compound; symmetry; system; functional; net magnetic moment μ [μB per atom]
VAsCl; -; two-dimensional structure; LDA; 0.27
pyrophanite (manganese metatitanate); R-3; -; HSE06; 0.00